Computed values

- densified non-crystalline SiO2, one He atom, at one supercell's bottleneck, ringed by 10 Si and 10 O atoms and centred 1.9 Å from the nearest atom of the empty host, with a closest He–O contact of 2.16 Å: r²SCAN on r²SCAN+rVV10 geometries (remark: not checked against measurements; the glass is a bond-switching model) ETS − E_gas for permeation (TS: highest point of the easiest path through the glass, gas: free-gas reference state) 0.54 eV, Ea for diffusion (highest transition state on the easiest route through the glass vs. the most stable site) 0.52 eV
- bridged organosilica glass (SiCOH) with 25% CH2 and 75% O bridges (simulated as Si32C16O48H32), one H2O molecule, at the bottleneck of one simulation cell, centered 1.75 Å from the nearest atom of the unperturbed glass, shortest guest–host contact H···O 1.89 Å: r²SCAN+rVV10 (remark: not checked against measurements; the glass is a bond-switching model) ETS − E_gas for permeation (TS: highest point of the easiest path through the glass, gas: free-gas reference state) -0.19 eV, Ea for diffusion (highest transition state on the easiest route through the glass vs. the most stable site) 0.40 eV, zero-point contribution to the permeation barrier 0.08 eV
- H-free amorphous silicon oxycarbide with 9 at.% C (Si42C10O64 model), one HCl molecule, closest guest–host pair H···O at 1.65 Å, in one cell's bottleneck, bounded by a ring of 10 Si, 1 C and 9 O and centred 2.32 Å from the nearest atom of the glass without the guest: r²SCAN+rVV10 (remark: not checked against measurements; the glass is a bond-switching model; for the intact gas, which may also react with the glass; the top is approximate, as no saddle converged) ETS − E_gas for permeation (TS: highest point of the easiest path through the glass, gas: free-gas reference state) 0.63 eV, Ea for diffusion (highest transition state on the easiest route through the glass vs. the most stable site) 1.12 eV, zero-point contribution to the permeation barrier 0.09 eV
- organosilicate glass (SiCOH) with CH3/Si = 1 (Si22C22O33H66 model), one H2 molecule, diffusion bottleneck in a single cell, its center 1.74 Å from the closest atom of the guest-free glass, closest contact d(H···H) = 2.20 Å: PBE0-D3(BJ) on r²SCAN+rVV10 geometries (remark: not checked against measurements; the glass is a bond-switching model) ETS − E_gas for permeation (TS: highest point of the easiest path through the glass, gas: free-gas reference state) 0.03 eV, Ea for diffusion (highest transition state on the easiest route through the glass vs. the most stable site) 0.15 eV
- hydrogenated amorphous silicon carbonitride (SiCN:H) with 39% H (modelled as Si36N22C28H54), one H2 molecule, at one cell's bottleneck, centred 1.96 Å from the nearest atom of the undisturbed glass, closest contact H to H 1.84 Å: r²SCAN on r²SCAN+rVV10 geometries (remark: not checked against measurements; the glass is a bond-switching model) ETS − E_gas for permeation (TS: highest point of the easiest path through the glass, gas: free-gas reference state) 0.22 eV, Ea for diffusion (highest transition state on the easiest route through the glass vs. the most stable site) 0.26 eV
- methyl-terminated OSG (SiCOH) with Me/Si ≈ 0.67 (Si27C18O45H54 cell), one Ar atom, at the bottleneck of one simulation cell, centered 1.14 Å from the nearest atom of the unperturbed glass, shortest guest–host contact Ar···H 2.66 Å: rev-vdW-DF2 on r²SCAN+rVV10 geometries (remark: not checked against measurements; the glass is a bond-switching model) ETS − E_gas for permeation (TS: highest point of the easiest path through the glass, gas: free-gas reference state) 0.75 eV, Ea for diffusion (highest transition state on the easiest route through the glass vs. the most stable site) 0.88 eV
- a-SiOCN containing 11 at.% H (Si40O40N18C10H14 cell), one NO molecule, bottleneck of one simulation cell, ring of 7 Si + 2 N + 5 O, centred 1.8 Å from the closest atom of the pristine glass, closest contact N···O 2.40 Å: r²SCAN+rVV10 (remark: not checked against measurements; the glass is a bond-switching model; the search can miss sites where the gas takes an electron or reacts) ETS − E_gas for permeation (TS: highest point of the easiest path through the glass, gas: free-gas reference state) 1.57 eV, Ea for diffusion (highest transition state on the easiest route through the glass vs. the most stable site) 1.95 eV, zero-point contribution to the permeation barrier 0.06 eV
- Si36O75H6 model of amorphous SiO2 with a 1:6 OH-to-Si ratio, one NH3 molecule, at one supercell's bottleneck, ringed by 9 Si and 9 O atoms and centred 1.73 Å from the nearest atom of the empty host, with a closest H–O contact of 1.88 Å: rev-vdW-DF2 on r²SCAN+rVV10 geometries (remark: not checked against measurements; the glass is a bond-switching model) ETS − E_gas for permeation (TS: highest point of the easiest path through the glass, gas: free-gas reference state) 0.37 eV, Ea for diffusion (highest transition state on the easiest route through the glass vs. the most stable site) 1.08 eV